formula, space group, method, result
Co₂NiMgC, P4/mmm, GGA-PBEsol, calculated density 6.773 g/cm³; ⟨d_NN⟩ 2.018 Å; average distance d_avg from Co to the 2 nearest atoms 1.858 Å; average distance d_avg from Ni to the 2 nearest atoms 1.890 Å
AuIn, I41/amd, r²SCAN, calculated density 12.74 g/cm³; ⟨d_NN⟩ 3.023 Å; cell length a 4.275 Å; unit cell dimension c 8.894 Å; average In-site bond length (12 nearest neighbors) 3.064 Å
Mg₄HgSSe₄, R3m, HSE, calculated density 4.088 g/cm³; ⟨d_NN⟩ 2.552 Å; cell length a 4.206 Å; unit cell dimension c 51.37 Å; average Mg-site bond length (4 nearest neighbors) 2.558 Å
Ti₂MnB₆, R3̄m, r²SCAN, calculated density 4.735 g/cm³; ⟨d_NN⟩ 1.926 Å; cell length a 5.213 Å; unit cell dimension c 9.635 Å; average Mn-site bond length (12 nearest neighbors) 2.361 Å